First-principles data

1. intermetallic MgCdPt4Ga2 in Cmmm, No. 65: HSE06 computed energy gap 0.00 eV
2. intermetallic Fe7Ir(1 0 0) surface in I4/mmm, No. 139, 6.0 Å thick film: MACE-MPA-0 (machine-learned potential) γ_surf 2.28 J m⁻²
3. BaSe2 (barium selenide) in C2/c, No. 15: PBEsol Γ-point frequency of the computational cell's topmost phonon branch 217.7 cm^-1
4. intermetallic CaNb6Sn6 in P6/mmm, No. 191, Pb-on-Sn substitution (Pb_{Sn}) (site 2 of 3), 1 in every 18 substituted: MACE-MPA-0 (machine-learned potential) energy of substitution 0.79 eV
5. Co1 P1 Se1 in P21/c, No. 14: PBEsol modulus of rigidity (Hill average) 107.9 GPa, Young's modulus (Voigt–Reuss–Hill average) 262.4 GPa, Poisson's ratio νH in the Hill approximation 0.216, longitudinal sound velocity vl (polycrystalline) 6.782 km/s, aggregate shear-wave velocity VS 4.083 km/s, Debye temperature from elastic wave velocities 552.0 K
6. MgYAl4 in Immm: r2SCAN+rVV10 density of states N(E) averaged over approximately EF ± 0.2 eV 0.340 states/eV per atom
7. Ra2ScCuO4 in P4/mmm, Sn substituting for Sc, 1 in 4: r2SCAN+rVV10 energy of substitution 6.37 eV
8. PtPd3Ni4 in I4/mmm, (100) surface, 3.8 Å film: optB86b-vdW+SOC vacuum work function 5.29 eV
9. Sn2HgS3 (tin mercury sulfide) in I4/mmm, No. 139, (1 0 0) surface, 7.9 Å thick film: HSE06 (remark: doubtful: it includes the strain energy of another functional's geometry) γ_surf -0.06 J m⁻²
10. Al2 As1 Ga2 Sb3 in Cm, No. 8, neutral Al on the Ga site (Al_{Ga}) (site 4 of 4), 48 atoms per supercell, pure elements as reference: PBEsol (remark: doubtful: it relaxed to a cell whose proportions differ from the given one's by over 8%) E_form 0.01 eV
11. B3 C1 Cr8 in P422, No. 89: TPSS computed energy gap 0.00 eV
12. HgZn4S3Se2 in Imm2, (100) surface, 7.9 Å film: vdW-DF-cx E_vac − E_VBM 5.67 eV
13. intermetallic BaSr3Zn2(1 1 0) surface in P4mm, No. 99, 11.1 Å thick film: BEEF-vdW (remark: doubtful) density of states N(E) averaged over approximately EF ± 0.2 eV 1.156 states/eV per atom
14. Cd1 Hg1 S1 Te1 in I212121, No. 24, Bi-on-Hg substitution (Bi_{Hg}), 1 in every 8 substituted: r²SCAN energy of substitution 0.94 eV
15. CaHf3N4 in P63/mmc, Cd substituting for Ca, 1 in 6: r2SCAN+SOC (remark: doubtful: it includes the strain energy of another functional's geometry) energy of substitution 3.44 eV
16. Y2ZnIn in Fm-3m, (110) surface, 5.1 Å film: HSE06 density of states N(E) averaged over approximately EF ± 0.2 eV 0.723 states/eV per atom
17. intermetallic Pd2Pt6In in Imm2, No. 44: PBEsol density of states N(E) averaged over approximately EF ± 0.4 eV 0.997 states/eV per atom, modulus of rigidity (Hill average) 72.36 GPa, Young's modulus (Voigt–Reuss–Hill average) 197.5 GPa, Γ-point frequency of the computational cell's topmost phonon branch 197.5 cm^-1, mixing enthalpy with respect to I4/mmm Pt8In and I4/mmm Pd8In -23.53 meV/atom, Poisson's ratio νH in the Hill approximation 0.365
18. intermetallic MnAl3 in I4/mmm, No. 139, Ga-on-Al substitution (Ga_{Al}) (site 1 of 2), 1 in every 27 substituted: r²SCAN (remark: doubtful: the average over energy may be far from the value at the Fermi level itself, and can even change the other way) density of states N(E) averaged over approximately EF ± 0.4 eV 0.286 states/eV per atom, spin polarization P close to the Fermi level 30.53 %
19. Y12Ni6Sn in Im-3, neutral Sn-on-Ni antisite, 38-atom cell: LDA density of states N(E) averaged over approximately EF ± 0.4 eV 0.846 states/eV per atom
20. intermetallic ZrTiPd2, (110)-oriented slab, thickness ≈ 13 Å, indices referred to the ordered cell, Zn substituted for the outermost Pd: PBEsol net spin moment 0.17 μ_B/atom
21. CrPdP (chromium palladium phosphide) in P-62m, No. 189, (10-10) surface, 10.9 Å thick film: HISS density of states N(E) averaged over approximately EF ± 0.2 eV 0.192 states/eV per atom, spin polarization P close to the Fermi level 8.63 %, highest spin moment of any atom 3.682 Bohr magnetons
22. BaZrO3 (barium zirconium oxide) in I4/mcm, No. 140: HSE06 (remark: doubtful) computed widest band gap in the vicinity of the Fermi level 4.712 eV, computed HOMO-LUMO gap 4.712 eV; vs expt.: BaZrO3 (cubic perovskite, Pm-3m): band gap = 5.3 eV
23. Ge2 Mo1 Si2 W1 in Amm2, No. 38: HSE06 density of states N(E) averaged over approximately EF ± 0.2 eV 0.059 states/eV per atom
24. intermetallic PdAgZn2 in Fm-3m, No. 225, Cu-on-Pd substitution (Cu_{Pd}), 1 in every 8 substituted: r²SCAN density of states N(E) averaged over approximately EF ± 0.4 eV 0.279 states/eV per atom